First-principles data

ordered In0.5AlGa0.5O3 [R3, No. 146], neutral aluminum vacancy (V_Al) (site 2 of 2), 40-site supercell
functional: GGA-PBE
net spin moment of the cell: 3 μB
largest spin moment on one atom: 0.376 μB